Formula & Case & Method & Remark & C_Q(¹⁷O) [MHz] \\
\hline
amorphous InGaZnO4 & O atom (bonded to 1 In and 2 Ga; 3.97 Å from the defect) at interstitial H (charge +1; as a hydroxyl; nearest metals Ga at 2.4 Å, In at 2.5 Å, In at 2.7 Å, In at 2.9 Å and In at 3.0 Å) & HSE06 on r²SCAN geometries & such values missed their lab check; a learned potential made the glass & 3.74 \\